DFT results

compound; space group; case; functional; unit-cell edge length c [Å]; ρ [g/cc]; mean nearest-neighbor separation [Å]; shortest In nearest-neighbour distance [Å]; distance from In to its farthest first-shell neighbor [Å]; lattice strain Δd/d_0 of the (10-10) planes [%]
scandium indium yttrium oxide (ScInY2O6); R3; -3% (10-10) biaxial strain; GGA-PBEsol; 14.10; 5.684; 2.099; 2.095; 2.279; 2.810